Computed values

Task: estimate the r2SCAN result for the indium vacancy adjacent to an aluminum-for-zinc substitution in InGaZnO4 (P2/m) (cations ordered, In site, first shell of 6 O with mean distance 2.19 Å, m_tot = 1 μB at q = -1 and 0 μB at q = -2) (remark: such values missed their lab check).
Answer: effective phonon energy at charge -1, -1/-2 configuration coordinate 23 meV, lattice relaxation energy in charge state -2, starting from the relaxed structure of charge state -1 0.57 eV, mean number of phonons emitted (Huang–Rhys factor) on relaxing in charge state -2 from the charge -1 geometry 13, effective phonon energy at charge -2, -1/-2 configuration coordinate 33 meV and emission linewidth at 0 K for electron capture by the -1 charge state 0.42 eV